substitutional tungsten (W_In) near the interface in an amorphous HfO2-on-In3GaZn2O8 stack, both layers amorphous, 3.0 Å into the amorphous In3GaZn2O8 from interface 1
functional: TASK
remark: one site in one model; shallow levels aren't counted
equilibrium trap charge state with EF at Ev of a-In3GaZn2O8: 3 e
thermodynamically stable charge state for EF at the a-In3GaZn2O8 CBM: 2 e